DFT results

Task: estimate the HSE06 on r²SCAN geometries result for an O atom (bonded to 1 In and 2 Zn; 3.65 Å from the defect) at an O vacancy holding one H (charge +1; as H on metal; the missing O was bonded to 2 In, 1 Ga and 1 Zn; nearest metals Ga at 1.8 Å, In at 2.2 Å, In at 2.6 Å, Zn at 3.6 Å and Zn at 3.7 Å) in low-density amorphous InGaZnO4 (5.53 g/cm³) (remark: such values missed their lab check; a learned potential made the glass; includes a lasting rearrangement of the glass).
Answer: quadrupole coupling C_Q of ¹⁷O 6.71 MHz